First-principles data

ScAuPb (space group #216); HSE06; calculated least direct gap 0.54 eV; calculated band gap with spin-orbit coupling 0.07 eV; calculated least direct gap with spin-orbit coupling 0.43 eV
AgTcO₄Br (space group #12); HSE06; calculated least direct gap 1.57 eV; calculated band gap with spin-orbit coupling 1.42 eV
cesium tetrafluoroaluminate (space group #140); r2SCAN; calculated least direct gap 8.10 eV
KBa2PaO5 (space group Immm); HSE06; calculated least direct gap 4.65 eV; calculated band gap with spin-orbit coupling 4.03 eV; calculated least direct gap with spin-orbit coupling 4.33 eV
CuFeCr2O7 (space group P1); r2SCAN+U; calculated least direct gap 0.52 eV
Rb₂CdP₂O₇ (space group #14); HSE06; calculated least direct gap 5.50 eV; calculated band gap with spin-orbit coupling 5.37 eV
Li3CuO3 (space group P42/mnm); HSE06; calculated least direct gap 3.08 eV; calculated band gap with spin-orbit coupling 2.93 eV; vs measured: Li3CuO3 (phase not stated): band gap 0.88 eV (298 K, n-type)
Fr₂Cd₂Te₃ (space group #12); HSE06; calculated least direct gap 1.65 eV; calculated band gap with spin-orbit coupling 1.48 eV; calculated least direct gap with spin-orbit coupling 1.48 eV